Simulation summary

* B32 LiZn: DFT-LDA density of states within about 0.2 eV of the Fermi level 0.291 states/eV per atom, mean Fermi velocity 10.34 10⁵ m/s
* VPdGe [P4/nmm, No. 129]: r2SCAN meta-GGA density of states within about 0.2 eV of the Fermi level 0.905 states/eV per atom